DFT results

DFT-r2SCAN gives TlBaI3 (Cmcm) an electronic contribution to the dielectric constant from r2SCAN of 4.06.
DFT-r2SCAN predicts that HgMoO4 (Pmn2_1) has an electronic contribution to the dielectric constant from r2SCAN of 4.01.